Computed values

Pd in place of one Si atom 4.1 Å below the Si-terminated NbSi2(10-12) surface was studied in RPBE on rescaled rev-vdW-DF2 geometries (remark: the same calculation in rev-vdW-DF2 missed its lab check on pure metals), where its E_f(Pd_Si) with respect to solid Pd and Si equals 1.40 eV. Si/Ti-terminated TiSi(210) with one Si atom 0.7 Å below the surface replaced by Sn (cell axes ordered b < c < a) was studied in RPBE on rescaled rev-vdW-DF2 geometries (remark: the same calculation in rev-vdW-DF2 missed its lab check on pure metals), where its formation energy of substitutional Sn on the Si site (relative to bulk solid α-Sn and Si) equals 0.99 eV and its ΔE_seg (this site minus the equivalent site at 5.0 Å depth) equals -1.06 eV. Ir substituting for one Al atom at a depth of 4.0 Å in Al-terminated Al₃Ti(110) (Ir displaced from the lattice site after relaxation) was studied in rev-vdW-DF2 (remark: this method missed its lab check on pure metals), where its E_f(Ir_Al) with respect to solid Ir and Al equals 0.28 eV. Ir in place of one Al atom 4.0 Å below the Al-terminated Al3Ta(110) surface was studied in rev-vdW-DF2 (remark: this method missed its lab check on pure metals), where its E_f(Ir_Al) with respect to solid Ir and Al equals 0.57 eV. Within RPBE on rescaled rev-vdW-DF2 geometries, H-doped stepped Rh(211) (one dopant atom on the Rh site 4.5 Å below the surface) (vacancy formation included, H at the side of the vacancy) (remark: the same calculation in rev-vdW-DF2 missed its lab check on pure metals) is found to have an E_f(H_Rh) with μ_H = ½ E(H₂, g) and μ_Rh from bulk Rh of 1.74 eV. H substituting for one Pd atom at a depth of 4.5 Å in Pd(111) (vacancy formation included, H at the side of the vacancy) was studied in RPBE on rescaled rev-vdW-DF2 geometries (remark: the same calculation in rev-vdW-DF2 missed its lab check on pure metals), where its E_f(H_Pd) with μ_H = ½ E(H₂, g) and μ_Pd from bulk Pd equals 0.88 eV. Within r2SCAN+rVV10 on rescaled rev-vdW-DF2 geometries, a single Pt_Ni substitutional defect in the first atomic layer of ferromagnetic Ni(111) (remark: the same calculation in rev-vdW-DF2 missed its lab check on pure metals) is found to have an E_f(Pt_Ni) vs. solid Pt and FM bulk Ni of -0.67 eV and a ΔE_seg (this site minus the equivalent site at 4.0 Å depth) of -0.46 eV. Within PBEsol on r2SCAN geometries, an Au atom occupying an W site in amorphous WSi₂ (averaged over sites) (remark: not checked against measurements; a learned potential made the glass) is found to have a substitutional formation energy referenced to bulk Au and bulk W of 1.28 eV. Within rev-vdW-DF2, Nb substituted for a single top-layer Si atom at the Mo/Si-terminated (110) face of the tetragonal phase of MoSi₂ (remark: this method missed its lab check on pure metals) is found to have an E_f(Nb_Si) with respect to solid Nb and Si of 0.29 eV and a ΔE_seg (this site minus the equivalent site at 4.5 Å depth) of -1.94 eV. Within BEEF-vdW on rescaled rev-vdW-DF2 geometries, Zr in place of one Ru atom in the top plane of the Ru(10-10) surface (remark: the same calculation in rev-vdW-DF2 missed its lab check on pure metals) is found to have an E_f(Zr_Ru) with respect to solid Zr and Ru of -1.70 eV and a ΔE_seg (this site minus the equivalent site at 4.6 Å depth) of -1.21 eV. a substitutional Sc atom in the topmost atomic layer of the stepped Mo(321) surface was studied in BEEF-vdW on rescaled rev-vdW-DF2 geometries (remark: the same calculation in rev-vdW-DF2 missed its lab check on pure metals), where its E_f(Sc_Mo) with respect to solid Sc and Mo equals -1.25 eV and its ΔE_seg (this site minus the equivalent site at 4.0 Å depth) equals -1.11 eV. Co/Si-terminated CoSi(100) with one Co atom 0.1 Å below the surface replaced by Rh was studied in RPBE on rescaled rev-vdW-DF2 geometries (remark: the same calculation in rev-vdW-DF2 missed its lab check on pure metals; the clean slab may be magnetic), where its E_f(Rh_Co) vs. solid Rh and FM bulk Co equals -0.83 eV. Within RPBE on rescaled rev-vdW-DF2 geometries, Pt in place of one Ti atom 0.6 Å below the Si/Ti-terminated C54-TiSi2(131) surface (axes a < b < c) (remark: the same calculation in rev-vdW-DF2 missed its lab check on pure metals) is found to have an E_f(Pt_Ti) with respect to solid Pt and Ti of 0.04 eV and a ΔE_seg (this site minus the equivalent site at 4.6 Å depth) of -0.76 eV. Within r2SCAN+rVV10 on rescaled rev-vdW-DF2 geometries, Sc substituting for one Al atom at a depth of 5.8 Å in Al-terminated RuAl(100) (remark: the same calculation in rev-vdW-DF2 missed its lab check on pure metals) is found to have an E_f(Sc_Al) with respect to solid Sc and Al of 0.36 eV. substitutional Rh at the Si site 2.5 Å below the Ni/Si-terminated NiSi(111) surface (lattice parameters b < a < c) was studied in rev-vdW-DF2 (remark: this method missed its lab check on pure metals), where its E_f(Rh_Si) with respect to solid Rh and Si equals 1.40 eV and its ΔE_seg (this site minus the equivalent site at 4.9 Å depth) equals -0.30 eV. Within RPBE on rescaled rev-vdW-DF2 geometries, one S_N substitutional defect at 4.8 Å depth under the ε-TaN(10-11) surface with N termination (remark: the same calculation in rev-vdW-DF2 missed its lab check on pure metals) is found to have a substitution energy (S taken from gaseous H2S minus H2, N returned to gaseous NH3 minus 3/2 H2) of 2.70 eV. the TiN(100) surface with one Ti atom 4.2 Å below it replaced by Sb was studied in r2SCAN+rVV10 on rescaled rev-vdW-DF2 geometries (remark: the same calculation in rev-vdW-DF2 missed its lab check on pure metals), where its energy change on replacing one titanium atom with antimony drawn from gaseous SbH₃ less 3/2 H₂, the removed atom going to solid titanium equals 7.17 eV. substitutional Ga at the Ti site 0.2 Å below the Si/Ti-terminated Ti₅Si₃(0001) surface was studied in BEEF-vdW on rescaled rev-vdW-DF2 geometries (remark: the same calculation in rev-vdW-DF2 missed its lab check on pure metals), where its energy change on replacing one titanium atom with gallium drawn from gaseous GaH₃ less 3/2 H₂, the removed atom going to solid titanium equals -1.14 eV and its ΔE_seg (this site minus the equivalent site at 5.1 Å depth) equals -1.56 eV. Sb-substituted CoSi₂(110) (one Co replaced in the terminating Co/Si plane) (Sb displaced from the lattice site after relaxation) was studied in RPBE on rescaled rev-vdW-DF2 geometries (remark: the same calculation in rev-vdW-DF2 missed its lab check on pure metals), where its E_f(Sb_Co) vs. SbH₃(g) − 3/2 H₂(g) and FM solid Co equals -0.55 eV and its ΔE_seg (this site minus the equivalent site at 3.8 Å depth) equals -3.28 eV. Within r2SCAN+rVV10 on rescaled rev-vdW-DF2 geometries, the Ir_Ta defect 0.8 Å beneath the Si-terminated (10-12) surface of TaSi₂ (remark: the same calculation in rev-vdW-DF2 missed its lab check on pure metals) is found to have an E_f(Ir_Ta) with respect to solid Ir and Ta of -0.18 eV and a ΔE_seg (this site minus the equivalent site at 4.2 Å depth) of -1.36 eV. Al/Co-terminated CoAl(110) with one Al atom 2.1 Å below the surface replaced by Sc was studied in RPBE on rescaled rev-vdW-DF2 geometries (remark: the same calculation in rev-vdW-DF2 missed its lab check on pure metals), where its E_f(Sc_Al) with respect to solid Sc and Al equals 0.70 eV and its ΔE_seg (this site minus the equivalent site at 4.1 Å depth) equals -0.05 eV. Within rev-vdW-DF2, the Al-terminated NiAl(100) slab with one Ag atom substituted for Al in its uppermost atomic plane (remark: this method missed its lab check on pure metals; the clean slab may be magnetic) is found to have an E_f(Ag_Al) with respect to solid Ag and Al of 0.10 eV. Within RPBE on r2SCAN geometries, an Pd atom occupying an W site in amorphous W₆₄B₂₀N₁₆ (averaged over sites) (remark: not checked against measurements; a learned potential made the glass) is found to have a substitutional formation energy referenced to bulk Pd and bulk W of 0.46 eV. Within PBEsol on r2SCAN geometries, an Y atom occupying an Ta site in amorphous Ru₃₇Ta₃₇N₂₆ (averaged over sites) (remark: not checked against measurements; a learned potential made the glass; only 2 sites gave a value) is found to have a substitutional formation energy referenced to bulk Y and bulk Ta of -0.02 eV. Within r2SCAN+rVV10 on rescaled rev-vdW-DF2 geometries, H-doped stepped Ir(211) (one dopant atom on the Ir site 2.2 Å below the surface) (vacancy formation included, H at the side of the vacancy) (remark: the same calculation in rev-vdW-DF2 missed its lab check on pure metals; metastable, as the impurity lies lower away from the site) is found to have an E_f(H_Ir) with μ_H = ½ E(H₂, g) and μ_Ir from bulk Ir of 1.10 eV and a ΔE_seg (this site minus the equivalent site at 4.6 Å depth) of -0.84 eV. the Zr_Pt defect 4.0 Å beneath the Si-terminated (011) surface of PtSi (lattice parameters b < a < c) was studied in BEEF-vdW on rescaled rev-vdW-DF2 geometries (remark: the same calculation in rev-vdW-DF2 missed its lab check on pure metals), where its E_f(Zr_Pt) with respect to solid Zr and Pt equals 0.55 eV. Within RPBE on r2SCAN geometries, Nb on W's site in amorphous Ta40W35Si25 (mean over sites) (remark: not checked against measurements; a learned potential made the glass; only 2 sites gave a value) is found to have a substitutional formation energy referenced to bulk Nb and bulk W of -0.34 eV.